Calculated properties

SevenNet-l3i5 (machine-learned potential) predicts that FeMn₂S₄ in C2/m has a VRH shear modulus G of 56.53 GPa, an E_Hill of 142.5 GPa, a VRH Poisson's ratio of 0.261, a v_L (polycrystal) of 5.744 km s⁻¹, a speed of sound (shear waves, polycrystal) of 3.268 km s⁻¹ and a θ_D from the mean sound velocity of 457.9 K.